Calculated properties

At the DFT (r2SCAN) level, CuAlTeS [Cc] shows a hole effective mass at 14° from the normal to the bc plane of 0.28 m0, a hole eff. mass (b direction) of 0.99 m0 and a hole effective mass at 14° from the c axis of 2.2 m0.